Computed values

transition-state theory on optB88-vdW//r2SCAN+rVV10 gives the reaction [C11H19O2]* + MoCl5 → Cl* + [C11H19O2]MoCl4 at a full inhibitor layer of 2,2,6,6-tetramethyl-3,5-heptanedione (enol) (bound by Hthd + OH* → C11H19O2* + H2O; 1.4 per nm²) on a-SiO2 with an OH site density of 4.1 sites/nm² (surface cell area 1.45 nm², p = 10 Pa) (remark: not checked against measurements; from a constrained structure, not a true saddle; one patch of a glass that a learned potential made; the reference layer relaxed to a lower form; the slab has a lower form; with estimated vibrations) a log10 of the first-order rate constant for reaction of the adsorbed species, in s⁻¹, at 400 °C of -18.1.